According to RPBE, a lone Ru adatom on 1.5% biaxially compressed Co(0001) has a shortest distance to an Co atom at the most stable adsorption site of 2.36 Å, a vertical distance above the outermost atom of the clean surface, at the minimum-energy site of 1.86 Å, a Bader charge q in the most favorable site of -0.09 e, a magnitude of the Hirshfeld atomic spin population N↑ − N↓ of the adatom at the minimum-energy site of 2.08 μ_B and an energy in the hcp hollow less that in the fcc hollow of -0.067 eV.